First-principles data

compound, case, functional, remark, result
hydroxylated wz-ZnO(0001) (5.6 μ-OH nm⁻²), "C atom (in C2H5O; bonded to 3 H and C) of the adsorbed product of the step OH* + EtOH → OEt* + H2O, θ = 0.92 nm⁻²", PBEsol ΔSCF on r²SCAN+rVV10 geometries, the slab has an unscreened polarization field; the slab's own field lowers the top's lines by roughly 0.2 eV against the substrate's; the product may have lower forms, "C 1s binding energy (referenced to the vacuum level of the adsorbate-free surface, calibrated to one measured line) 288.77 eV"
non-crystalline In–Ga–Zn oxide with [In]:[Ga]:[Zn] = 5:1:6, "O atom (bonded to 1 In and 3 Zn; 3.10 Å from the defect) at an O vacancy (charge +2; the missing O was bonded to 2 In and 2 Zn; nearest metals In at 2.2 Å, Zn at 2.5 Å, Zn at 2.5 Å, Zn at 2.9 Å and Zn at 3.2 Å)", LAK on r²SCAN geometries, such values missed their lab check; a learned potential made the glass; includes a lasting rearrangement of the glass, NQCC C_Q for ¹⁷O -1.83 MHz
the first intermediate in the aqueous cleavage of the Ti-O bond of Ti(OSiH3)2(OH)-OSiH3 (a cluster model of a silicate of Ti) by HF2⁻, "3 further explicit waters, etchant at 1 mol/L, a path on which the metal first binds the new group; at this point: with the bond whole and a new group other than water on the metal", ωB97M-V/SMD//B3LYP-D4, -, Wiberg bond order between the central Ti and the leaving O 0.87; central Ti atomic charge (IAO) 1.50 e; IAO charge on the leaving O -0.89 e; WBI of the newly formed Ti–F bond 0.65
bare monoclinic HfO2(001), "surface Hf atom (bonded to 6 O, and to Cl of the adsorbate; 1.0 Å below the adsorbate-free surface's top heavy atom) beside reacted Si2Cl6 (split into Cl4Si2 (on O) and 2 × Cl (on Hf)), coverage 0.95 per nm²", PBEsol ΔSCF on r²SCAN+rVV10 geometries, "its lab check passed, but had no case like this; the surface is metastable, as it has a lower form; its calibration, in a metal, may not carry over; other products may be lower; less sure for a transition metal in a compound", "Hf 4f7/2 binding energy (referenced to the vacuum level of the adsorbate-free surface, calibrated to one measured line) 21.89 eV"
monoclinic (P21/c) HfO2 with In on 6.25% of the cation sites and compensating vacancies on 1.56% of the O sites, "clamped to the polar phase's (111) plane at 0% biaxial strain, in its own lowest orientation, one quasi-random Hf30In2O63 cell", r²SCAN, not checked against measurements; the monoclinic phase is strongly distorted, relative energy with respect to the ferroelectric Pca2_1 film 18.7 meV per formula unit
reaction Ni(CH2CHCH2)2* + H* → Ni(CH2CHCH2)* + CH3CHCH2* on Ni-terminated δ-Ni2Si(100) (axes b < a < c) precovered with 7.6 H per nm², in-plane cell area 1.05 nm², optB88-vdW//rev-vdW-DF2, "the same calculation in rev-vdW-DF2 missed its lab check on clean surfaces' barriers; the layer rearranges into a higher form than its reference, and a lower one may exist", ΔE‡ from the separately adsorbed reactants 0.77 eV
wurtzite GaN, "In_Ga-Be_i, defect charge +2, Cs point symmetry", r²SCAN, -, average distance between the defect Be atom and 3 neighboring N atoms 1.659 Å; net spin magnetic moment 0 μB
non-crystalline In–Ga–Zn oxide with [In]:[Ga]:[Zn] = 2:3:1, "O atom (neighbours Ga at 1.82 Å (which has 4 O), In at 2.06 Å (6 O), In at 2.20 Å (4 O); 2.41 Å from the defect) at an O vacancy with one H 2.6 Å away (charge -1; as H on metal; the missing O was bonded to 3 In; the metals nearest to the vacant site are In at 1.5 Å, In at 2.0 Å, In at 2.3 Å, Ga at 3.1 Å and Zn at 3.2 Å)", LAK ΔSCF on r²SCAN geometries, "not checked against measurements; a learned potential made the glass; metals trap two of the electrons, and in HSE06 such forms are almost never as stable as charge +1; without the cell's charged background, about 0.2 eV higher per unit of positive charge", O 1s core-level shift (CLS) from the mean O binding energy in the pristine film -0.76 eV